Simulation summary

| Compound | Symmetry | Method | Remark | Result |
|---|---|---|---|---|
| CdNi$_4$O$_{14}$Tl$_3$ | R-3m | DFT-r2SCAN | the magnetic order is undecided | maximum magnetic moment on an individual atom 0.12 μB; volume magnetization μ$_{0M}$ 0.05 T; unsigned degree of spin polarisation at E$_F$ 98 % |
| CoMgMn$_3$Ni$_3$ | R-3m | DFT-r2SCAN | - | maximum magnetic moment on an individual atom 3.55 μB; volume magnetization μ$_{0M}$ 1.65 T; unsigned degree of spin polarisation at E$_F$ 99 %; energy change from FM to the most stable non-FM ordering 113 meV per magnetic atom |
| N$_5$SiW$_3$ | C2/m | DFT-r2SCAN | - | maximum magnetic moment on an individual atom 0.55 μB; volume magnetization μ$_{0M}$ 0.00 T; unsigned degree of spin polarisation at E$_F$ 0.00 %; energy change from FM to the most stable non-FM ordering -76 meV per magnetic atom |
| Al$_3$BaTi$_5$ | P4/nmm | DFT-r2SCAN | the magnetic order is undecided | maximum magnetic moment on an individual atom 0.61 μB; volume magnetization μ$_{0M}$ 0.01 T; unsigned degree of spin polarisation at E$_F$ 1 % |